DFT results

freestanding HfO2 thin film with (111) orientation and 3 cation layers derived from the R3 bulk structure, indexed to lattice parameters 5.1, 5.1 and 5.1 Å, clean slab, sides designated by its bulk-truncated polarization; PBEsol on r²SCAN+rVV10 geometries (remark: not checked against measurements; the film left that phase as it relaxed, and what it became depends on the search); surface excess energy per unit area relative to the parent crystal, averaged over both sides: 1.055 J m⁻²; E_rel (reference: bulk monoclinic P21/c): 675.7 meV per cation; vacuum level difference between the polar faces (positive minus negative): 0.00 eV
unsupported (111) nanosheet comprising 5 cationic layers of orthorhombic Pca21-Hf0.5Zr0.5O2, c as the polar axis, Hf layers alternating with Zr layers, each surface carrying 1 adsorbed NH3 per 45 Å²; PBEsol on r²SCAN+rVV10 geometries (remark: not checked against measurements; includes the effect of the field from its faces' net charge); surface excess energy per unit area relative to the parent crystal and gaseous NH3 at 0 K, averaged over both sides: 0.867 J m⁻²; E − E_ref (ref.: bulk monoclinic P21/c with isolated NH3 at 0 K): 300.9 meV per cation; E_ads per NH3 on the clean slab (negative if exothermic): -1.369 eV